Q: What does r²SCAN give for a substitutional nickel impurity at the indium site in zinc blende InAs (space group F-43m) (neutral, 3 unpaired electrons) (remark: the host's gap nearly or wholly closes in this functional)?
A: The Ni self-force constant along the softest principal axis is 7.4 eV/Å², the on-site force constant of Ni along the intermediate principal axis is 7.6 eV/Å² and the maximum principal value of the onsite force-constant tensor Φ_ii of the nickel atom is 7.6 eV/Å².